DFT results

We ran r2SCAN meta-GGA on aluminum impurity at the (10-12)[1-210] symmetric tilt boundary in hexagonal close-packed ruthenium (Ru-site substitution, d = 2.9 Å from the GB plane, GB area per solute 0.69 nm²) (remark: this method missed its lab check) and found that its segregation energy relative to a substitutional site in bulk Ru (negative = favorable segregation) is -0.21 eV.